According to hybrid DFT (HSE06), a neutral Sb vacancy (site 1 of 2) in Sn4Sb3Te in Cmmm (32-atom cell, from the pure elements) (remark: doubtful: it includes the strain energy of another functional's geometry) has a defect formation enthalpy ΔHf of 0.8 eV. At the DFT (r2SCAN) level, triclinic HgCd₅Te₆ in P1 shows a unit-cell parameter a of 4.641 angstrom, a unit-cell parameter b of 8.035 angstrom and a lattice parameter c of 12.27 angstrom. At the r2SCAN+rVV10 level, ScNi2Al2 in P4/nmm shows a formation energy of -0.5 eV per atom. At the DFT-PBEsol level, La4RuAu in C2/c shows an atomic volume of 28 Å³/atom.